r²SCAN+SOC predicts that MgLaCu₂Si₂ [C2/m] has an electronic DOS in a window of about ±0.4 eV centered on the Fermi energy of 0.340 states/eV per atom. DFT (r2SCAN) predicts that the (100) surface of Pt2CuIn [I4/mmm] (8.1 Å film) has a mean nearest-neighbor separation of 2.689 Å, a slab thickness between the outermost nuclei of 6.625 Å and a minimum atomic pair distance r_min of 2.636 Å. DFT-LDA predicts that the PtGeTe(001) surface [P2₁3] (15.6 Å film) (remark: doubtful: it includes the strain energy of another functional's geometry) has a surface formation energy of 0.97 J m⁻². PET-OMAD-S (machine-learned potential) gives substitutional Ta on the Nb site (11-fold site) in Nb₅Si₃ [Fmmm] (1 in 20) an energy of substitution of 0.08 eV. DFT (PBEsol) predicts that substitutional As on the Co site in B2 CoFe [Pm3̄m] (1 in 16) has a lattice constant a of 2.803 Å, an avg. dopant–NN distance (8 neighbors) of 2.422 Å and a relative variation of the volume per atom of 0.130 %. r²SCAN+D3(BJ) gives the (001) surface of V3B3C [Cmcm] (7.4 Å film) a work function of 4.52 eV. DFT (r2SCAN) predicts that Ti₂TaGe₆ [C222] has a lattice constant a of 4.928 Å, a lattice constant b of 8.521 Å and a unit cell dimension c of 6.780 Å. DFT (r2SCAN) gives substitutional Rh on the Ir site in IrSn₂ [Fm3̄m] (1 in 8) an electronic DOS in a window of about ±0.4 eV centered on the Fermi energy of 0.404 states/eV per atom. PBEsol+U+SOC predicts that a sheet of CrAlSe3 [P21/m] (1 layer) has an ionization potential (IP) of 5.63 eV. MS0 predicts that a slab model of the (0001) surface of Ca₂Mg₄Zn (about 15 Å thick (on the ordered crystal's own axes), with Li for the outermost Mg) has an electronic DOS in a window of about ±0.2 eV centered on the Fermi energy of 0.572 states/eV per atom. hybrid DFT (HSE06) predicts that a neutral Bi-on-Se antisite defect in ScBiSe [P4/nmm] (24-atom cell) has an electronic DOS in a window of about ±0.4 eV centered on the Fermi energy of 0.381 states/eV per atom. hybrid DFT (HSE06) gives Mg₃Al₂Cd₁₆Te₂₁ [Cm] (close pair) a computed largest gap near E_F of 0.929 eV and a computed highest occupied to lowest unoccupied eigenvalue gap of 0.462 eV. DFT (r2SCAN) gives substitutional Pt on the Mo site in La₂MoO₆ [I4₁/acd] (1 in 4) a lattice constant a of 5.778 Å, a unit cell dimension c of 32.39 Å and a relative variation of the volume per atom of 0.037 %. WC predicts that the (10-10) surface of AgCrTe2 [R-3m] (4.5 Å film) has a work function of 4.63 eV. r²SCAN+D3(BJ) gives a two-dimensional structure of HgBr₂ [P3̄m1] (3 layers) an ionization potential (IP) of 7.25 eV. DFT (PBEsol) predicts that the (100) surface of NbZnGa [P4/nmm] (9.2 Å film) has an electronic DOS in a window of about ±0.2 eV centered on the Fermi energy of 0.578 states/eV per atom.